DFT results

Q: What does r2SCAN+rVV10 give for the reaction Hf(NMe2)4 → Hf(NMe2)3* + NMe2* (Hf(NMe2)4 = tetrakis(dimethylamido)hafnium) at a full inhibitor layer of (dimethylamino)trimethylsilane (bound by SiMe3(NMe2) → SiC5H14N* + ½ H2; 2.2 per nm²) on bare ruthenium(10-10) (0.92 nm² periodic slab model) (remark: an unconfirmed saddle; r2SCAN+rVV10's magnetism here may be an artefact; the inhibitors move aside, over an unknown barrier)?
A: The q_Bader of the reacting Ru atom at the transition state is 0.09 e, the q_Bader of the reacting Hf atom at the transition state is 2.32 e and the q_Bader of the reacting N atom at the transition state is -1.10 e.